First-principles data

Formula	Space group	System	Functional	Result	experiment
δ-NNb	-	-	r²SCAN	density 8.27 g/cm³; energy above competing phases 229 meV/atom; cohesive energy 6.70 eV/atom; states at Fermi level 0.44 per eV per atom	density = 8.48 g/cm³ (rock-salt (B1), theoretical density from lattice constant), cohesive energy = 7.405 eV per atom (NaCl type)
InAlP2	I-42d	-	r2SCAN+rVV10	density 3.72 g/cm³; energy above competing phases -2 meV/atom; cohesive energy 3.91 eV/atom	-
Mg4Ir4BP	C2	no spin	r²SCAN	density 9.41 g/cm³; cohesive energy 5.06 eV/atom; states at Fermi level 0.181 per eV per atom	-
L10 AlMn	-	-	r²SCAN	density 4.90 g/cm³; cohesive energy 3.73 eV/atom; states at Fermi level 0.362 per eV per atom	AlMn (τ (L1_0), P4/mmm): density = 5.2 g/cm³
PrPtBi	F-43m	-	r²SCAN	density 11.15 g/cm³; energy above competing phases -111 meV/atom; states at Fermi level 0.01 per eV per atom	-
Cl3RbSr	R-3, No. 148	-	r2SCAN+rVV10	density 2.63 g/cm³; energy above competing phases 61 meV/atom; cohesive energy 3.97 eV/atom	-
BeLi2Sb2Zn	I-42d, No. 122	-	r²SCAN	density 4.93 g/cm³; energy above competing phases 4 meV/atom; cohesive energy 2.65 eV/atom	-
O6WY2	C2/c, No. 15	-	GGA-PBE	density 6.41 g/cm³; energy above competing phases 23 meV/atom; cohesive energy 6.97 eV/atom	O6WY2 (P21/m): density = 6630 kg/m³, or 6.63 g/cm³
Fe3KO7V	P3, No. 143	-	r²SCAN	density 3.87 g/cm³; cohesive energy 5.26 eV/atom; states at Fermi level 0.252 per eV per atom	-
Cs2Fe2AsP	P4mm	-	r²SCAN	density 3.85 g/cm³; energy above competing phases 42 meV/atom; cohesive energy 3.22 eV/atom; states at Fermi level 0.66 per eV per atom	-
CrO4W	C2/m, No. 12	-	r²SCAN	density 7.95 g/cm³; energy above competing phases -24 meV/atom; cohesive energy 6.15 eV/atom	-
Al2Ni	Fm-3m, No. 225	-	r²SCAN	density 4.18 g/cm³; cohesive energy 4.39 eV/atom; states at Fermi level 0.415 per eV per atom	-
AlO6Sc3	R-3, No. 148	-	r²SCAN	density 3.90 g/cm³; energy above competing phases -1 meV/atom; cohesive energy 6.99 eV/atom	-
ordered CsI0.8Cl0.2	P4/mmm, No. 123	-	r2SCAN+rVV10	density 4.55 g/cm³; energy above competing phases 15 meV/atom; cohesive energy 3.00 eV/atom	-
Br3RbSr	Pm-3m, No. 221	-	r2SCAN+rVV10	density 3.34 g/cm³; energy above competing phases 99 meV/atom; cohesive energy 3.62 eV/atom	-
F3LiNi	P1, No. 1	-	r2SCAN+rVV10	density 4.10 g/cm³; energy above competing phases 22 meV/atom; cohesive energy 4.46 eV/atom	-
beta-NaO3V	-	-	r2SCAN+rVV10	density 3.06 g/cm³; energy above competing phases 8 meV/atom; cohesive energy 5.43 eV/atom	density = 2.92 g/cm³ (β, metamunirite, calculated from unit cell, X-ray)
B2LaO6Sb	P-1, No. 2	-	GGA-PBE	density 4.58 g/cm³; energy above competing phases 43 meV/atom; cohesive energy 6.24 eV/atom	-
Ti4RuSi3	I4/mcm	-	GGA-PBE	density 5.27 g/cm³; energy above competing phases 80 meV/atom; cohesive energy 5.93 eV/atom; states at Fermi level 0.83 per eV per atom	-
CuRb2S4V	Fddd, No. 70	-	r2SCAN+rVV10	density 3.32 g/cm³; energy above competing phases -22 meV/atom; cohesive energy 4.09 eV/atom	-
Co2PdSe12Ta4	C2/m, No. 12	-	r2SCAN+rVV10	density 7.74 g/cm³; energy above competing phases -29 meV/atom; cohesive energy 4.99 eV/atom; states at Fermi level 0.05 per eV per atom	-
RbTlF2	R-3m	-	r²SCAN	density 6.19 g/cm³; energy above competing phases 28 meV/atom; cohesive energy 3.48 eV/atom	-
ErLaS2Se	Pnma, No. 62	-	GGA-PBE	density 4.95 g/cm³; energy above competing phases 41 meV/atom	-
Cl2Zn	Pnma, No. 62	-	r²SCAN	density 3.57 g/cm³; energy above competing phases 58 meV/atom; cohesive energy 2.68 eV/atom	Cl2Zn (phase not stated): cohesive energy = 2.726 eV per atom (experimental atomization energy per formula unit); Cl2Zn (tetragonal): density = 2.907 g/cm³
Dy2EuS4	Pnma, No. 62	-	r²SCAN	density 6.00 g/cm³; energy above competing phases -23 meV/atom	-
Na3Ti6NbO16	P21/m	-	r2SCAN+rVV10	density 3.38 g/cm³; energy above competing phases 51 meV/atom; cohesive energy 6.35 eV/atom	-
PbBi2Se4	R-3m	-	rev-vdW-DF2	density 7.68 g/cm³; energy above competing phases 0 meV/atom	-
Na3AlS3	C2	-	r2SCAN+rVV10	density 2.05 g/cm³; energy above competing phases 33 meV/atom; cohesive energy 3.71 eV/atom	-
B2CrO4	I-4, No. 82	-	r2SCAN+U	density 3.77 g/cm³; energy above competing phases 111 meV/atom	-
FeNiPt2	I4/mmm, No. 139	-	r²SCAN	density 15.50 g/cm³; energy above competing phases 17 meV/atom; cohesive energy 5.46 eV/atom; states at Fermi level 0.85 per eV per atom	FeNiPt2 (ferronickelplatinum, P4/mmm): density = 15.39 g/cm³
cubic Ba2O6TaY	-	-	r²SCAN	density 7.03 g/cm³; cohesive energy 6.80 eV/atom	-
BiLiNaPt	F-43m, No. 216	-	r²SCAN	density 9.46 g/cm³; cohesive energy 3.07 eV/atom; states at Fermi level 0.339 per eV per atom	-